First-principles data

Crystal, Symmetry, Method, Result
chalcopyrite NaPN2, -, "PBEsol, with HSE06's band energies", "weighted hole mobility, the mobility times the density-of-states mass to the power 3/2 99 cm²/(V s); hole mobility in the basal plane, where the crystal is tetragonal, trigonal or hexagonal 5 cm²/(V s)"
Al2Mg2Se5, P-3m1, "PBEsol, with HSE06's band energies", "weighted hole mobility, the mobility times the density-of-states mass to the power 3/2 31 cm²/(V s); hole mobility in the basal plane 35 cm²/(V s)"
InS, P63/mmc, "PBEsol, with HSE06's band energies", "weighted hole mobility, the mobility times the density-of-states mass to the power 3/2 63 cm²/(V s); hole mobility in the basal plane, where the crystal is tetragonal, trigonal or hexagonal 26 cm²/(V s)"
CsErTe2, P63/mmc, "PBEsol, with HSE06's band energies", "weighted hole mobility, the mobility times the density-of-states mass to the power 3/2 70 cm²/(V s); hole mobility in the basal plane, where the crystal is tetragonal, trigonal or hexagonal 29 cm²/(V s)"
BeGeP2, I-42d, "PBEsol, with HSE06's band energies", "weighted hole mobility, the mobility times the density-of-states mass to the power 3/2 200 cm²/(V s); hole mobility in the basal plane, where the crystal is tetragonal, trigonal or hexagonal 430 cm²/(V s)"